Calculated properties

We ran DFT (PBEsol) on tetragonal ZrGa₂Si (P4/mmm, No. 123) (on the lattice of ZrGa2Al) (remark: doubtful) and found that its mean Fermi velocity is 6.124 10⁵ m/s and its resistivity times mean free path, ρλ (along c) is 8.471 10⁻¹⁶ Ω m². When RbLiSnCl6 (P312) is calculated with mTASK, the calculated smallest direct gap is 4.691 eV.